Task: estimate the GGA-PBEsol result for PbCsF3 (Pm-3m, No. 221) (constrained to the CsCaF3 lattice).
Answer: mean nearest-neighbour (NN) spacing 2.432 Å and average distance from the Pb site to its 6 nearest neighbors 2.246 Å

Task: estimate the r²SCAN result for Ti6Nb2Si7Ge (Pmmm, No. 47) (+2.25% shear, axes [100] and [010]).
Answer: mean nearest-neighbour (NN) spacing 2.596 Å, smallest first-neighbour distance of titanium 2.551 Å and longest Ti–neighbour distance in the first coordination sphere 2.941 Å

Task: estimate the GGA-PBEsol result for MgCdTe2 (R3m) (on the lattice of MgZnTe2).
Answer: mean nearest-neighbour (NN) spacing 2.701 Å and average distance from the Cd site to its 4 nearest neighbors 2.727 Å

Task: estimate the GGA-PBE result for Ge2SiC (Pmm2) (+2% uniaxial strain along [010], other dimensions held).
Answer: mean nearest-neighbour (NN) spacing 2.095 Å, smallest first-neighbour distance of germanium 2.159 Å and longest Ge–neighbour distance in the first coordination sphere 2.529 Å

Task: estimate the GGA-PBEsol result for a 2D form of AlPd5I2 (uniaxial strain of +0.75% in the sheet plane, transverse to the shortest primitive vector).
Answer: mean nearest-neighbour (NN) spacing 2.671 Å, vertical distance between the top and bottom atoms 7.131 Å, smallest first-neighbour distance of palladium 2.658 Å, longest Pd–neighbour distance in the first coordination sphere 2.851 Å and in-plane transverse strain -0.160 %

Task: estimate the GGA-PBE result for NbRuCa2O6 (P4/mmm, No. 123) (constrained to the Sr2RuNbO6 lattice).
Answer: mean nearest-neighbour (NN) spacing 2.126 Å and average distance from the Ca site to its 12 nearest neighbors 2.851 Å

Task: estimate the r²SCAN result for Al4PSbAs2 (I-4, No. 82) (+2.4% biaxial strain parallel to (110), zero out-of-plane strain).
Answer: mean nearest-neighbour (NN) spacing 2.483 Å, smallest first-neighbour distance of antimony 2.649 Å and longest Sb–neighbour distance in the first coordination sphere 2.668 Å

Task: estimate the GGA-PBEsol result for ZrHfO4 (P-4m2, No. 115) (-3% biaxial strain parallel to (001), zero out-of-plane strain).
Answer: mean nearest-neighbour (NN) spacing 2.042 Å, smallest first-neighbour distance of hafnium 2.036 Å and longest Hf–neighbour distance in the first coordination sphere 2.036 Å

Q: What does r²SCAN give for rock salt LaN (+4.5% shear, axes [110] and [001])?
A: The mean nearest-neighbour (NN) spacing is 2.650 Å, the smallest first-neighbour distance of nitrogen is 2.650 Å and the longest N–neighbour distance in the first coordination sphere is 2.651 Å.

Task: estimate the PBE+D3(BJ) result for a 2D form of Ta2Mo2Se3Te5.
Answer: mean nearest-neighbour (NN) spacing 2.682 Å, vertical distance between the top and bottom atoms 10.62 Å, lattice parameter along the a axis 3.365 Å, lattice parameter b 6.303 Å and average distance from the Ta site to its 8 nearest neighbors 2.788 Å

Task: estimate the GGA-PBEsol result for a 2D form of GaInSe2 (strained +1% along both in-plane axes).
Answer: mean nearest-neighbour (NN) spacing 2.521 Å, vertical distance between the top and bottom atoms 5.247 Å, smallest first-neighbour distance of gallium 2.475 Å and longest Ga–neighbour distance in the first coordination sphere 2.500 Å

Task: estimate the GGA-PBE result for MgCaAsBr (Pmm2, No. 25) (constrained to the CaMgAsI lattice).
Answer: mean nearest-neighbour (NN) spacing 2.746 Å and average distance from the Br site to its 4 nearest neighbors 3.106 Å

Task: estimate the GGA-PBEsol result for a 2D form of Pb2SSe (strained +0.5% along both in-plane axes).
Answer: mean nearest-neighbour (NN) spacing 2.718 Å, vertical distance between the top and bottom atoms 2.769 Å, smallest first-neighbour distance of selenium 2.772 Å and longest Se–neighbour distance in the first coordination sphere 3.049 Å

Task: estimate the r²SCAN result for a 2D form of Ga5InTe6 (strained +2.4% along both in-plane axes).
Answer: mean nearest-neighbour (NN) spacing 2.598 Å, vertical distance between the top and bottom atoms 5.423 Å, smallest first-neighbour distance of indium 2.590 Å and longest In–neighbour distance in the first coordination sphere 2.854 Å

Q: What does GGA-PBEsol give for WN (P63mc, No. 186) (-3.6% biaxial strain parallel to (0001), zero out-of-plane strain)?
A: The mean nearest-neighbour (NN) spacing is 1.963 Å, the smallest first-neighbour distance of tungsten is 1.963 Å and the longest W–neighbour distance in the first coordination sphere is 2.033 Å.

Q: What does GGA-PBE give for a 2D form of GaInS2?
A: The mean nearest-neighbour (NN) spacing is 2.463 Å, the vertical distance between the top and bottom atoms is 4.947 Å, the lattice parameter along the a axis is 3.768 Å and the average distance from the S site to its 3 nearest neighbors is 2.463 Å.